- Hf2SSe3, neutral Se vacancy (site 2 of 3) in a sheet, 36-atom cell: PBEsol work function Φ 4.83 eV
- ScZr$_4$In(010) slab [Cmmm, No. 65], 14.1 Å thin film: LDA work function Φ 3.49 eV
- Sr$_2$PdIn$_2$Sn$_4$(101) slab [I4/mmm, No. 139], 11.4 Å thin film: PBEsol work function Φ 3.80 eV
- Au$_3$Cu$_3$Ga(0001) slab [P6$_3$/m, No. 176], 9.0 Å thin film: vdW-DF3-opt1 work function Φ 5.27 eV
- tin (Sn), (110) film, roughly 8 Å in thickness, outermost Sn sites occupied by Si: HSE06 work function Φ 4.01 eV
- Ba$_2$O(100) slab [P4/nmm, No. 129], 10.1 Å thin film: HSE06 work function Φ 2.12 eV
- Zr$_2$Te(100) slab [C2/m, No. 12], 15.2 Å thin film: r2SCAN work function Φ 4.01 eV
- Ti$_3$C$_2$O(010) slab [C2/m, No. 12], 13.6 Å thin film: BEEF-vdW work function Φ 3.40 eV